Computed values

PBE predicts that a freestanding sheet of PbVPCl has a mean distance to the nearest neighbour of 2.481 Å, a height between the outermost atoms of 5.737 Å, a lattice constant a of 3.260 Å and a mean distance from the V site to its 6 nearest neighbours of 2.410 Å.
PBE gives a freestanding sheet of Bi₂Te₃ (dibismuth tritelluride) (+1.5% biaxial strain in its plane) a mean distance to the nearest neighbour of 3.133 Å, a height between the outermost atoms of 7.454 Å, a shortest distance from Bi to its first shell of neighbours of 3.092 Å and a longest distance from Bi to its first shell of neighbours of 3.293 Å.
PBEsol gives HfZrO₄ (hafnium zirconate) [Pmmn] (-3% biaxial strain in the (001) plane, other dimensions held) a mean distance to the nearest neighbour of 2.043 Å, a shortest distance from Hf to its first shell of neighbours of 2.037 Å and a longest distance from Hf to its first shell of neighbours of 2.038 Å.
PBEsol gives CoPdSi₄ [P4/mmm] (+2.25% biaxial strain in the (001) plane, other dimensions held) a mean distance to the nearest neighbour of 2.373 Å, a shortest distance from Co to its first shell of neighbours of 2.346 Å and a longest distance from Co to its first shell of neighbours of 2.346 Å.
PBE gives Mo₅Ti [P4/mmm] (+2% uniaxial strain along [100], other dimensions held) a mean distance to the nearest neighbour of 2.743 Å, a shortest distance from Mo to its first shell of neighbours of 2.729 Å and a longest distance from Mo to its first shell of neighbours of 2.781 Å.
PBE gives Hg₃SSeTe [Imm2] (on the lattice of Pb3SSeTe) a mean distance to the nearest neighbour of 2.651 Å and a mean distance from the Hg site to its 6 nearest neighbours of 3.187 Å.
PBEsol predicts that FePt3 [P4/mmm] (+2.25% biaxial strain in the (001) plane, other dimensions held) has a mean distance to the nearest neighbour of 2.754 Å, a shortest distance from Pt to its first shell of neighbours of 2.754 Å and a longest distance from Pt to its first shell of neighbours of 2.800 Å.
PBEsol predicts that Nb₂C (niobium hemicarbide) [P3̄m1] (+1% biaxial strain in the (0001) plane, other dimensions held) has a mean distance to the nearest neighbour of 2.192 Å, a shortest distance from C to its first shell of neighbours of 2.192 Å and a longest distance from C to its first shell of neighbours of 2.192 Å.
LDA gives a freestanding sheet of InGaSe₃ a mean distance to the nearest neighbour of 2.561 Å, a height between the outermost atoms of 6.285 Å, a lattice constant a of 3.761 Å, a lattice constant b of 6.589 Å and a mean distance from the Ga site to its 6 nearest neighbours of 2.646 Å.
PBE gives MnP-type iridium monosilicide [Pnma] (+6.75% shear strain between [100] and [010]) a mean distance to the nearest neighbour of 2.397 Å, a shortest distance from Ir to its first shell of neighbours of 2.397 Å and a longest distance from Ir to its first shell of neighbours of 2.693 Å.
r²SCAN predicts that SnNa₄O₃ [Cc] (-2.4% biaxial strain in the (100) plane, other dimensions held) has a mean distance to the nearest neighbour of 2.145 Å, a shortest distance from Sn to its first shell of neighbours of 2.018 Å and a longest distance from Sn to its first shell of neighbours of 2.029 Å.
PBE gives ZnCdMgO₃ [Cm] (+3% biaxial strain in the (001) plane, other dimensions held) a mean distance to the nearest neighbour of 2.067 Å, a shortest distance from Zn to its first shell of neighbours of 2.016 Å and a longest distance from Zn to its first shell of neighbours of 2.094 Å.
PBE+D3(BJ) predicts that CdSiN2 [P-6m2] (on the lattice of ZnSiN2) has a mean distance to the nearest neighbour of 1.813 Å and a mean distance from the Cd site to its 3 nearest neighbours of 1.813 Å.
PBEsol gives Sr₂NCl (strontium nitride chloride) [R3̄m] (+2% biaxial strain in the (0001) plane, other dimensions held) a mean distance to the nearest neighbour of 2.757 Å, a shortest distance from Cl to its first shell of neighbours of 3.133 Å and a longest distance from Cl to its first shell of neighbours of 3.133 Å.
PBEsol gives Ta₂CGe [R3̄m] (on the lattice of Ta2CSi) a mean distance to the nearest neighbour of 2.306 Å and a mean distance from the Ge site to its 12 nearest neighbours of 2.946 Å.
PBE gives a sheet of Pb2CrMoTe6 a mean distance to the nearest neighbour of 2.801 Å, a height between the outermost atoms of 3.586 Å, a lattice constant a of 7.045 Å and a mean distance from the Pb site to its 4 nearest neighbours of 3.167 Å.